First-principles data

rev-vdW-DF2 run on Ru(cymene)(chd) adsorbed on Ru(10-15) precovered with 5.9 O per nm², 1.69 nm² cell, chd: 1,3-cyclohexadiene, cymene: p-cymene (remark: the layer rearranges into a higher form than its reference, and a lower one may exist; an adsorbed state may be short-lived; it may split as it lands; the search may have missed a lower arrangement of the layer) finished: shortest Ru(adsorbate)–Ru(surface) bond length = 2.42 angstrom, smallest bond length between C of the adsorbate and Ru of the surface = 2.13 angstrom, r_max(C–C), adsorbate-internal bonds = 1.54 angstrom, longest intra-adsorbate Ru-C bond length = 2.40 angstrom